When substitutional B on the N site (next to 3 Mo and 3 W) in Mo$_2$WTaN$_4$ (P3m1) (x_B = 25%) is calculated with DFT (PBE), the electronic density of states near the Fermi level (within about 0.4 eV) is 0.285 states/eV per atom. When Sc$_2$AsPO$_8$ (I$\bar{4}$m2) is calculated with DFT (PBEsol), the volume per atom is 10.9 A^3/atom. We ran DFT (PBE) on substitutional In on the Pb site (8-fold site) in α-lead orthovanadate (substituted fraction x = 1/6) (remark: doubtful: the moment doesn't fit the electron count, so bands are partly filled on this k-mesh) and found that its theoretical maximum gap around the Fermi energy is 1.897 eV and its theoretical E$_{gap}$ (HOMO-LUMO) is 0.000 eV. We ran SCAN on TaV$_2$TiO$_8$ (Pm) and found that its electronic density of states near the Fermi level (within about 0.4 eV) is 0.241 states/eV per atom, its spin polarization near the Fermi level is 99.90 % and its largest atomic spin magnetic moment is 1.489 μB. When undoped AlN (wurtzite, P63mc) is measured, the band gap is 6.2 eV (300 K, direct). We ran DFT (LDA) on substitutional C on the N site in w-aluminum nitride (x_C = 12.5%) and found that its theoretical maximum gap around the Fermi energy is 3.138 eV and its theoretical E$_{gap}$ (HOMO-LUMO) is 0.000 eV. When GaCuSSe (11$\bar{2}$0) (P3m1) (thickness t = 3.9 Å) is calculated with DFT (PBE), the average nearest-neighbor distance ⟨d$_{NN}$⟩ is 2.286 Å, the slab thickness between the outermost nuclei is 2.789 Å and the shortest interatomic distance d$_{min}$ is 2.263 Å. We ran PW91 on AuCu3-type Sn$_3$Y (111) (Pm$\bar{3}$m) (thickness t = 5.4 Å) (remark: doubtful: it includes the strain energy of another functional's geometry) and found that its γ$_{surf}$ is 0.49 J m⁻². When the (0001) surface of D019 Fe3Ge (P63/mmc) (8.3 Å film) is calculated with PET-OMat-S (machine-learned potential), the γ$_{surf}$ is 1.57 J m⁻². When the (010) surface of orthorhombic BaCl2 (Pnma) (4.7 Å film) is calculated with DFT (PBE), the theoretical lowest direct band-gap energy E$_{dir}$ is 5.734 eV. When NiCo$_2$Si$_6$ (P$\bar{3}$m1) is calculated with RPBE, the electronic density of states near the Fermi level (within about 0.4 eV) is 0.246 states/eV per atom. We ran DFT (PBEsol) on GeSiAs$_2$O (010) (Cc) (thickness t = 12.7 Å) and found that its electron affinity is 4.38 eV. We ran DFT (PBEsol) on the (110) surface of B2 TiRu (Pm-3m) (8.6 Å film) and found that its electronic density of states near the Fermi level (within about 0.2 eV) is 0.705 states/eV per atom.